First-principles data

Task: estimate the transition-state theory on rev-vdW-DF2//r²SCAN+rVV10 (no better than guessing on published processes) result for the initial uptake of RuO4 after the inhibitor hexafluoroacetylacetone (enol) (100 Pa; a layer with a one-molecule gap in each cell wherever it stays) on bare Ru(0001) versus methylated amorphous SiO2 (a model of SiOCH), with 2.8 Si-CH3 and 1.4 OH per nm² (precursor at 10 Pa) (remark: this method missed its lab check on sticking probabilities; first steps on ideal surfaces, not a film's selectivity; one patch of a glass that a learned potential made; the slab may have a lower form; this approach missed its lab check on selectivity; uptake on Ru(0001) may be too high; uptake on SiOCH may be too low).
Answer: log10 of the uptake rate on Ru(0001) over that on SiOCH (150 °C) 13.8, log10 of the uptake rate on Ru(0001) over that on SiOCH (250 °C) 11.9 and log10 of the uptake rate on Ru(0001) over that on SiOCH (350 °C) 10.6